DFT results

formula, functional, d(Ru–C) in the adsorbate [Å], d(C–O) in the adsorbate [Å], d(Ru–Cl) in the adsorbate [Å]
RuCl(CO)2 on the mixed aluminum/ruthenium-terminated RuAl (110) surface, rev-vdW-DF2, 2.03, 1.24, 2.33